1. CaGe3 (R-3m): r2SCAN+rVV10 mean surface energy of the equilibrium shape 0.93 J/m², share of the equilibrium shape on its main form of face 27 %, flatness of the equilibrium shape 1.15, elongation of the equilibrium shape 1, sphericity of the equilibrium shape 0.94, formation energy of a 5 nm particle -0.226 eV per atom
2. NbTi<sub>17</sub>Ba<sub>5</sub>CsSb<sub>24</sub> (Fmm2): r2SCAN+rVV10 mean surface energy of the equilibrium shape 0.46 J/m², share of the equilibrium shape on its main form of face 72 %, flatness of the equilibrium shape 4.59, elongation of the equilibrium shape 1.09, sphericity of the equilibrium shape 0.62, formation energy of a 5 nm particle -0.606 eV per atom
3. Y7Th2C3N3F6 (Cm): r²SCAN mean surface energy of the equilibrium shape 0.61 J/m², share of the equilibrium shape on its main form of face 59 %, flatness of the equilibrium shape 3.3, elongation of the equilibrium shape 1.01, sphericity of the equilibrium shape 0.68, formation energy of a 5 nm particle -2.321 eV per atom
4. ReNbBaO<sub>7</sub> (R-3): r²SCAN mean surface energy of the equilibrium shape 0.26 J/m², share of the equilibrium shape on its main form of face 52 %, flatness of the equilibrium shape 1.84, elongation of the equilibrium shape 1, sphericity of the equilibrium shape 0.83, formation energy of a 5 nm particle -2.536 eV per atom
5. Zr<sub>3</sub>Ba<sub>4</sub>O<sub>8</sub>Se<sub>2</sub> (I4/mmm): r²SCAN mean surface energy of the equilibrium shape 0.43 J/m², share of the equilibrium shape on its main form of face 67 %, flatness of the equilibrium shape 3.65, elongation of the equilibrium shape 1, sphericity of the equilibrium shape 0.68, formation energy of a 5 nm particle -3.167 eV per atom
6. titanium(IV) oxide (TiO<sub>2</sub>) (C2/m): r²SCAN mean surface energy of the equilibrium shape 0.78 J/m², share of the equilibrium shape on its main form of face 35 %, flatness of the equilibrium shape 1.46, elongation of the equilibrium shape 1.36, sphericity of the equilibrium shape 0.86, formation energy of a 5 nm particle -3.195 eV per atom [experiment: TiO2 (rutile, P42/mnm): mean surface energy 2.2 J/m² (surface enthalpy)]
7. SnAl<sub>2</sub>S<sub>4</sub> (I4): r2SCAN+rVV10 mean surface energy of the equilibrium shape 0.38 J/m², flatness of the equilibrium shape 1
8. Ba<sub>11</sub>Ti<sub>8</sub>O<sub>28</sub> (Pmmm): r2SCAN+U+rVV10 mean surface energy of the equilibrium shape 0.72 J/m², share of the equilibrium shape on its main form of face 59 %
9. marcasite-type FeSe2 (Pnnm): r2SCAN+rVV10 mean surface energy of the equilibrium shape 1.18 J/m², share of the equilibrium shape on its main form of face 51 %, flatness of the equilibrium shape 1.08, elongation of the equilibrium shape 1.1, sphericity of the equilibrium shape 0.90, formation energy of a 5 nm particle -0.181 eV per atom
10. AuCa<sub>2</sub>C<sub>6</sub> (P-3m1): r²SCAN mean surface energy of the equilibrium shape 0.78 J/m², share of the equilibrium shape on its main form of face 55 %, flatness of the equilibrium shape 4.07, elongation of the equilibrium shape 1, sphericity of the equilibrium shape 0.69, formation energy of a 5 nm particle -0.127 eV per atom
11. Nd<sub>2</sub>B<sub>2</sub>C<sub>2</sub>TeSe (Aea2): r2SCAN+rVV10 mean surface energy of the equilibrium shape 0.57 J/m², share of the equilibrium shape on its main form of face 66 %, flatness of the equilibrium shape 4.66, elongation of the equilibrium shape 1.01, sphericity of the equilibrium shape 0.65, formation energy of a 5 nm particle -0.871 eV per atom
12. Ta<sub>8</sub>CsSi<sub>2</sub>Te<sub>8</sub> (P422): r2SCAN+rVV10 mean surface energy of the equilibrium shape 0.24 J/m², share of the equilibrium shape on its main form of face 62 %, flatness of the equilibrium shape 1, elongation of the equilibrium shape 7.43, sphericity of the equilibrium shape 0.64, formation energy of a 5 nm particle -0.583 eV per atom
13. Ru<sub>4</sub>TiBa<sub>6</sub>CsO<sub>18</sub> (P-3m1), face: (0 0 1): r2SCAN+rVV10 mean surface energy of the equilibrium shape 0.64 J/m², share of the equilibrium shape on its main form of face 55 %, flatness of the equilibrium shape 2.53, elongation of the equilibrium shape 1, sphericity of the equilibrium shape 0.78, formation energy of a 5 nm particle -2.245 eV per atom
14. Bi<sub>2</sub>PbZn<sub>6</sub>Cu<sub>4</sub>Ni<sub>12</sub> (P4/mmm): r²SCAN mean surface energy of the equilibrium shape 0.61 J/m², share of the equilibrium shape on its main form of face 73 %, elongation of the equilibrium shape 1
15. trivanadium heptaoxide (V<sub>3</sub>O<sub>7</sub>) (Pmmn): r²SCAN mean surface energy of the equilibrium shape 0.30 J/m², share of the equilibrium shape on its main form of face 59 %, elongation of the equilibrium shape 1.09, sphericity of the equilibrium shape 0.69, formation energy of a 5 nm particle -2.450 eV per atom
16. Sn<sub>2</sub>Zn<sub>7</sub>K<sub>2</sub>As<sub>8</sub> (P4<sub>2</sub>/nmc): r2SCAN+rVV10 mean surface energy of the equilibrium shape 0.39 J/m², share of the equilibrium shape on its main form of face 63 %, flatness of the equilibrium shape 3.52, elongation of the equilibrium shape 1, sphericity of the equilibrium shape 0.70, formation energy of a 5 nm particle -0.226 eV per atom